compound  space group  system  functional  remark  substitutional energy [eV]
Ca2Mg3Ga  R-3m  Zn substituting for Ga, 1 in 4  PET-MAD-S 1.6 (machine-learned potential)  -  0.34
hexagonal WO₃  P6₃/mcm, No. 193  point defect S_O (next to 1 W), 1 of 18 replaced  PBEsol  -  3.27
Zr4BN2  Cmcm  C substituting for N, 1 in 12  SevenNet-0 (machine-learned potential)  -  1.67
NaPt₃O₄  Pm3̄n, No. 223  point defect C_O, 1 of 16 replaced  PBEsol  -  2.61
PdAu₃In  C2/c, No. 15  point defect Hg_In, 1 of 6 replaced  HSE06  doubtful: it includes the strain energy of another functional's geometry  0.86
Mn₂CoGe  F4̄3m, No. 216  point defect Rh_Ge, 1 of 8 replaced  PET-OMat-S (machine-learned potential)  -  1.45
In₃Ga₃P₂As₄  P3m1, No. 156  point defect Cd_In (next to 4 P), 1 of 9 replaced  N12  -  0.87
Zr₂Cu₂Zn  P4/mbm, No. 127  point defect Li_Zn, 1 of 6 replaced  HSE06  -  1.11
TaNb₂CN₂  P3m1, No. 156  point defect O_C (site 1 of 2), 1 of 8 replaced  HSE06  -  -2.15
A-La₂O₃  -  point defect Se_O (4-fold site), 1 of 27 replaced  r2SCAN+D3(BJ)-ATM  -  4.93
TiPt₂Ga  Pmmn, No. 59  point defect Zn_Ga, 1 of 8 replaced  SevenNet-l3i5 (machine-learned potential)  -  0.12
MgPbSn₂Te₄  P2/m, No. 10  point defect Sb_Pb, 1 of 4 replaced  MACE-MPA-0 (machine-learned potential)  -  0.70
SnSi₆CGe₆  Cm, No. 8  point defect P_Ge (site 6 of 6), 1 of 18 replaced  HSE06  -  -0.42
chalcopyrite CdSnAs₂  -  point defect W_Cd, 1 of 8 replaced  PBEsol  -  2.71
KH3Cu2S2O10  C2/m  Au substituting for Cu, 1 in 4  PBEsol  -  1.79
B1 NbC  -  point defect Se_C, 1 of 16 replaced  PBEsol  -  2.16
tiemannite (HgSe)  -  point defect Zn_Hg, 1 of 16 replaced  OFR2  -  -0.96
Ni₂Sn₂Sb  P1̄, No. 2  point defect Bi_Sb, 1 of 6 replaced  LDA  doubtful: it includes the strain energy of another functional's geometry  0.47
In₃AlAs₄  I4̄2m, No. 121  point defect Te_As, 1 of 16 replaced  N12  doubtful: it includes the strain energy of another functional's geometry  0.61
Ag3Cu2  R-3m  Mg substituting for Ag (next to 12 Ag), 1 in 21  PBEsol  -  -0.64
WMo₃Se₄Te₄  Pmm2, No. 25  point defect In_Mo (site 3 of 3), 1 of 6 replaced  HSE06  doubtful: it includes the strain energy of another functional's geometry  3.94
KCaCl3  Cmcm  Sr substituting for Ca, 1 in 6  HSE06  doubtful: it includes the strain energy of another functional's geometry  -0.11
In2Al3As2Sb3  Cm  Sn substituting for As (next to 1 Al and 3 In), 1 in 6  HSE06  doubtful: it includes the strain energy of another functional's geometry  1.93
CaNi₃Al₂  P6/mmm, No. 191  point defect Sr_Ca, 1 of 6 replaced  PET-MAD-S 1.6 (machine-learned potential)  -  0.53
Ca3V2O8  C2/m  Zr substituting for V, 1 in 8  HSE06  doubtful: the cell isn't fully relaxed  1.88
Pt₂Al₃  P3̄m1, No. 164  point defect Na_Pt, 1 of 18 replaced  PBEsol  doubtful  4.20
ferroelectric LiTaO3  R3c  Fe substituting for Li, 1 in 8  LAK  doubtful: it includes the strain energy of another functional's geometry  4.10
Ta₂O₅  Cmmm, No. 65  point defect Re_Ta, 1 of 8 replaced  r2SCAN+D3(BJ)  -  5.80
Tl₂CuAsO₄  P2₁, No. 4  point defect P_As, 1 of 4 replaced  PBEsol  -  -3.78
CuBC₄N₄  P4̄3m, No. 215  point defect Ru_Cu, 1 of 4 replaced  r2SCAN+D3(BJ)  -  2.34
Rb2NbBr2I4  C2/m  Cl substituting for I (3-fold site), 1 in 16  PBEsol  -  -0.74
Na2LaO6I  R-3  N substituting for O, 1 in 18  HSE06  -  5.02